compound & space group & case & method & remark & result \\
\hline
amorphous InGaZnO4 & - & O atom (bonded to 1 In, 1 Ga and 2 Zn; 3.46 Å from the defect) at an O vacancy (charge 0; the missing O was bonded to 1 Ga and 3 Zn; nearest metals Zn at 1.7 Å, Zn at 1.8 Å, Ga at 1.8 Å, Zn at 2.6 Å and In at 3.4 Å) & LAK on r2SCAN geometries & such values missed their lab check; a learned potential made the glass & C_Q (e²qQ/h) of ¹⁷O 1.80 MHz \\
free pair of neutral iron and hafnium atoms & - & lowest electronic state found, unrestricted calculation & scalar-relativistic r2SCAN & - & expectation value of S² at a separation of 0.3 Å 1.40; expectation value of S² at a separation of 0.35 Å 6.01; expectation value of S² at a separation of 0.4 Å 6.01; expectation value of S² at a separation of 0.45 Å 2.01; expectation value of S² at a separation of 0.5 Å 2.02; expectation value of S² at a separation of 0.6 Å 2.02 \\
Si(001)-(2×1) with all other surface sites capped by H & - & reaction Si2H6(g) → Si2H5* + H* (dissociative adsorption; Si2H5 goes to the Ge atom and H to the Si atom) at the two atoms of one dimer (bare Si and bare Ge), surface cell area 2.36 nm² & transition-state theory on r2SCAN+rVV10 & this method missed its lab check on barriers & base-10 logarithm of the per-site rate (s⁻¹, per free site) of barrier crossing from the gas at 1 Torr and 400 °C 3.3; base-10 logarithm of the per-site rate (s⁻¹, per free site) of barrier crossing from the gas at 1 Torr and 600 °C 3.0; base-10 logarithm of the per-site rate (s⁻¹, per free site) of barrier crossing from the gas at 1 Torr and 800 °C 2.8; base-10 logarithm of the per-site rate (s⁻¹, per free site) of barrier crossing from the gas at 1 Torr and 1000 °C 2.7; log10 k (s⁻¹) for barrier crossing from the adsorbed state, 400 °C 10.7; log10 k (s⁻¹) for barrier crossing from the adsorbed state, 600 °C 11.1 \\
amorphous In-Ga-Zn oxide (In:Ga:Zn = 1:1:2) & - & O atom (neighbours Ga at 1.89 Å (which has 4 O), Zn at 1.97 Å (5 O), Zn at 2.06 Å (4 O), In at 2.63 Å (6 O); 2.02 Å from the defect) at an O vacancy (charge +2; the missing O was bonded to 2 In and 2 Zn; nearest metals Zn at 2.0 Å, In at 2.4 Å, In at 2.4 Å, Zn at 3.0 Å and Ga at 3.4 Å) & HSE06 on r2SCAN geometries & such values missed their lab check; a learned potential made the glass; includes a lasting rearrangement of the glass & C_Q (e²qQ/h) of ¹⁷O -3.62 MHz; quadrupolar asymmetry 0.35 \\
F_O at the 180° domain wall parallel to (100) in the tetragonal phase of PbTiO3 & - & a and b fixed to the SrTiO3 lattice, q = +1, defect site (0.5, 0, 0.5) in the paraelectric reference cell, 65 Å² of wall per defect & PBEsol on r2SCAN+rVV10 geometries & not checked against measurements; uncorrected for its images' field, which can attract the wall & binding energy of the defect to the domain wall, positive for attraction 0.086 eV; magnitude of the defect energy difference between the two domains 0.001 eV \\
polar orthorhombic (Pca21) Hf0.5Zr0.5O2 with Y on 6.25% of the cation sites, Ga on 6.25% of the cation sites and compensating vacancies on 3.12% of the O sites & - & stress-free, one quasi-random Hf14Zr14Y2Ga2O62 cell & r2SCAN+rVV10 & - & mean atomic charge of Y from Bader analysis 2.25 e; mean atomic charge of Hf from Bader analysis 2.72 e; mean atomic charge of Zr from Bader analysis 2.68 e; mean atomic charge of Ga from Bader analysis 1.99 e; mean atomic charge of O from Bader analysis -1.36 e \\
substitutional C at a top-layer Si site of the Si-terminated PtSi(011) surface & - & unit cell with b < a < c & r2SCAN+rVV10 on rescaled rev-vdW-DF2 geometries & the same calculation in rev-vdW-DF2 missed its lab check on pure metals; metastable, as the impurity lies lower away from the site & E_sub (C from CH4(g) − 2 H2(g), Si to Si(s)) 5.02 eV; ΔE_seg (this site minus the equivalent site at 5.1 Å depth) -0.16 eV \\
freestanding HfO2 membrane with (111) faces and 5 cation layers, derived from the polar oIII polymorph (Pca2_1) & - & polar axis ∥ c, O→N substitution on the (+) face and H⁺ added on the (−) face, 1 each per cell (45 Å²) & LDA on r2SCAN+rVV10 geometries & not checked against measurements; sensitive to the arrangement of H & electron potential energy in vacuum outside the positive polar surface minus that outside the negative one 0.38 eV \\
B4 zinc oxide & - & tin–vacancy complex (SnZn–VZn), charge +2, spin 1, about Cs symmetry, nucleus: O with 3 Zn at 2.00 to 2.02 Å, with the most spin, mean of 2 alike & HSE06 & - & site-projected net spin of p character (PAW sphere) 0.693 electrons \\
aluminum & Fm-3m, No. 225 & Ti_Al–F_Al pair (with F off-center), supercell of 108 sites, pair distance 3.52 Å, ideal sites 3.99 Å apart, 2 shared host neighbours, F with 3 neighbouring Al & PBEsol on rescaled r2SCAN geometries & the same calculation in r2SCAN missed its lab check on indium's pairs in Cu and Ag; takes r2SCAN's k-mesh correction, which is too large for this functional; may include binding to the vacancy beside F; the interaction reaches far, so further shells and periodic images may matter; may not be converged with the k-mesh & E_bind (> 0 attractive, < 0 repulsive) 0.125 eV \\
gaseous AlCl(SH) & - & name: chloro(sulfanyl)aluminium & ωB97X-D3(BJ) & - & zero-point vibrational energy 0.301 eV \\
gas-phase dissociation GeMe2Cl2⁺ → GeMe2Cl + Cl⁺ & - & - & ωB97M-V//ωB97X-D3(BJ) & not checked against measurements & reaction energy for dissociation at 0 K 7.17 eV \\
gaseous ZnHPh & - & name: hydrido(phenyl)zinc & ωB97M-V without VV10//ωB97X-D3(BJ) & - & net dipole moment 0.39 D \\
gas-phase electron-impact dissociative ionization GeBrI2 + e⁻ → Br⁺ + GeI2 + 2e⁻ & - & - & r2SCAN-D4//ωB97X-D3(BJ) & not checked against measurements & thermodynamic energy threshold E_thr at 0 K 13.68 eV \\
free pair of neutral sodium and manganese atoms & - & head-on approach along the lowest potential curve found, at the stated c.m. energy & scalar-relativistic MP2 & not checked against measurements & distance of closest approach at 1 eV 2.292 Å; distance of closest approach at 10 eV 1.449 Å; distance of closest approach at 30 eV 1.151 Å; distance of closest approach at 100 eV 0.862 Å; distance of closest approach at 300 eV 0.612 Å; distance of closest approach at 1000 eV 0.4135 Å \\
product complex of the gas-phase reaction Zr(N(CH3)2)4 + Si(NH2)4 → Zr(NHSi(NH2)3)(N(CH3)2)3 + HN(CH3)2 & - & singlet; second reactant: a molecular model of an amino group; surface modeled: silicon nitride & ωB97X-D3(BJ) & - & entropy relative to the separated reactants at 298 K and 1 bar -203.7 J/(mol K); Zr–N distance for the extra bond between the two reactants 2.46 Å; MBO(Zr–N) for the additional bond between reactants 1 and 2 0.39; sum of Hirshfeld charges on the atoms of the first reactant 0.01 e \\
clean W(110) & - & HfCl4 adsorbed on a full inhibitor layer of tris(dimethylamino)(methyl)silane (bound by SiMe(NMe2)3 → SiC5H15N2* + C2H6N*; 1.3 per nm²), 1.48 nm² surface unit cell & r2SCAN+rVV10 & not checked against measurements & adsorption energy for molecular (undissociated) adsorption, negative if favourable -0.48 eV \\
amorphous oxide of Ga and Zn in the atomic ratio 1:1 & - & O atom (neighbours Ga at 1.81 Å (which has 4 O), Zn at 1.99 Å (4 O), Zn at 2.01 Å (3 O); 2.86 Å from the defect) at an O vacancy holding one H (charge 0; as H on metal; the missing O was bonded to 1 Ga and 3 Zn; nearest metals Ga at 1.9 Å, Zn at 2.4 Å, Zn at 2.6 Å, Ga at 2.8 Å and Zn at 2.9 Å) & HSE06 on r2SCAN geometries & not checked against measurements; a learned potential made the glass; this form is never the stable one in HSE06 & A_iso(¹⁷O) -42.9 MHz; principal ¹⁷O HFCC (smallest in magnitude) -30.2 MHz; intermediate-magnitude principal value of the ¹⁷O hyperfine tensor -30.4 MHz; largest-magnitude principal value of the ¹⁷O hyperfine tensor -68.2 MHz \\
aqueous half-reaction [WO(OH)3(H2O)2] + e⁻ ⇌ [W(OH)5(H2O)]⁻ & - & - & ωB97M-V/SMD//B3LYP-D4 with 12 explicit outer waters & the method's mean absolute error on like measurements is 0.19 V & E° vs SHE -1.29 V \\
clean Ru(0001) & - & reaction MoO2Cl2 → MoOCl2* + O* at a full inhibitor layer of bis(dimethylamino)dimethylsilane (bound by SiMe2(NMe2)2 → SiC6H17N2* + ½ H2; 1.9 per nm²), cell footprint 1.57 nm², gas pressure set to 10 Pa & transition-state theory on r2SCAN+rVV10 & not checked against measurements; from a constrained structure, not a true saddle; the adsorbed precursor is ionized, so this holds only at about one per cell; the inhibitors move aside, over an unknown barrier; the rate leaves out the wait in a deeper state, so may be far too fast; the top may be a constrained point on the way into the layer; with estimated vibrations & log10 of the prefactor of the reaction from the adsorbed state in s⁻¹ at 400 °C 12.2; log10[k(400 °C)/s⁻¹] for the adsorbed precursor state reacting 10.3 \\
β-Ga2O3 & C2/m & Ag on Ga's site, on the Ga site with 6 O neighbours at a mean 2.00 Å, net spin 1 μB at charge +1 and 2 μB at charge 0 & r2SCAN & this method missed its lab check & (+1/0) defect level above the top of the valence band 0.49 eV; (+1/0) defect level below the bottom of the conduction band 2.53 eV \\
Lu2Zn17 & R-3m, No. 166 & after r2SCAN structural relaxation & r2SCAN + spin-orbit coupling + Boltzmann transport with a constant mean free path & not checked against measurements & orbital magnetoresistance with the field perpendicular to the current (three-axis average, field × mean free path = 100 T nm) 4.6 %; orbital magnetoresistance with the field perpendicular to the current (three-axis average, field × mean free path = 1000 T nm) 95 %; orbital magnetoresistance with field parallel to current (average of three axes, B times mean free path = 100 T nm) 2.5 %; orbital magnetoresistance with field parallel to current (average of three axes, B times mean free path = 1000 T nm) 33 % \\
gaseous Sc(NH2) & - & name: amidoscandium & ωB97M-V//ωB97X-D3(BJ) & not checked against measurements; unsure, as CCSD(T) disagrees & adiabatic ionisation energy 6.07 eV \\
the aqueous cleavage of the Hf-O bond of Hf(OH)3-OY(OH)2(H2O) (a cluster model of doped or mixed HfO2) by water & - & 3 further explicit waters, in pure water, hydrolysis & r2SCAN-D4/SMD//B3LYP-D4 & this method missed its lab check; the change with temperature is unreliable; the metal has fewer neighbors than in many solids, so may react far more easily than its film; the metal may hold too few waters; ωB97M-V's barriers on metals are below measured ones; forms with a further bridge, which can be much lower, were left out & log10 of the reaction rate per bond in 1/s from the Eyring equation for pure water at 80 °C 4.7; log10 of the reaction rate per bond in 1/s from the Eyring equation for pure water at 160 °C 5.9 \\
4H-SiC & P63mc & interstitial C, net spin 0 μB at charge +2 and 1 μB at charge +1 & HISS & - & offset ΔQ of the potential energy curve minima for charge states +2 and +1 1.06 amu^½ Å; maximum displacement of any atom between the q = +2 and q = +1 geometries 0.09 Å \\
gaseous ZrOBr & - & name: bromooxozirconium & ωB97M-V//ωB97X-D3(BJ) & not checked against measurements; spin-contaminated & electron affinity E(optimized neutral) − E(optimized anion) 1.58 eV; vertical photodetachment energy of the anion 1.63 eV \\
gas-phase dissociative ionization e⁻ + CH2tBu → Me2C=CH2⁺ + CH3 + 2 e⁻ & - & parent molecule: neopentyl radical & r2SCAN-D4//ωB97X-D3(BJ) & not checked against measurements & thermodynamic energy threshold E_thr at 0 K 9.58 eV \\
amorphous In-Ga-Zn oxide (In:Ga:Zn = 2:1:1) & - & O atom (bonded to 2 In, 1 Ga and 1 Zn; 3.28 Å from the defect) at an O vacancy (charge +2; the missing O was bonded to 2 In, 1 Ga and 1 Zn; nearest metals Zn at 2.2 Å, Ga at 2.4 Å, In at 2.4 Å, In at 2.6 Å and Zn at 3.5 Å) & r2SCAN & such values missed their lab check; a learned potential made the glass & C_Q (e²qQ/h) of ¹⁷O 4.21 MHz; quadrupolar asymmetry 0.43 \\
bare α-Al2O3(0001) & - & ordered monolayer of the thiol C10H5F17S (R-SH → RS* + H*, R = 1H,1H,2H,2H-perfluorodecyl, H* on a surface anion), 2.04 molecules per nm², 2 per cell & optB88-vdW on rev-vdW-DF2 geometries & this kind of calculation missed its lab check; such changes were mostly too negative; a surface atom has sunk, which raises the work function, and another form may be as low & work function change upon coating (vacuum level shift, no band bending) 0.57 eV \\
bare TiN(100) surface & - & reaction C4H12NSi* + H2O → C4H13NOSi + H* at a full inhibitor layer of bis(dimethylamino)dimethylsilane (bound by SiMe2(NMe2)2 → SiC4H12N* + C2H6N*; 1.1 per nm²), cell footprint 1.78 nm², gas pressure set to 10 Pa & transition-state theory on optB88-vdW//r2SCAN+rVV10 & r2SCAN+rVV10 missed its lab check on layers' densities and losses; from a constrained structure, not a true saddle; its electronic state is in doubt; with estimated vibrations & log10 of the reaction probability per impingement at T = 250 °C -18.9 \\
first transition state in the aqueous oxidation of the Si-Si bond of Si(OH)3-SiH3 (a cluster model of silicon) by H2O2 with F⁻ & - & 3 further explicit waters, etchant at 1 mol/L, its parts already together, multistep oxidation; at this point: Si-O forms and 2 H transfers & ωB97M-V/SMD//B3LYP-D4 & - & Wiberg bond index of the Si–Si bond to the leaving group 0.86; intrinsic atomic orbital (IAO) charge on the Si center 1.51 e; leaving Si atom charge (IAO) 0.29 e; Si-O WBO (bond being formed) 0.35 \\
silicon & Fd-3m, No. 227 & substitutional In on the Si site at the Lomer dislocation core, Burgers vector 1/2⟨110⟩, line along ⟨110⟩, glide plane (001), core structure: 5/7 ring, one defect per 15.4 Å of line & r2SCAN & not checked against measurements; the crystal between the cell's cores is strongly sheared & Fermi level above the bulk VBM at which the defect in the bulk changes between charge states 0 and -1 0.07 eV \\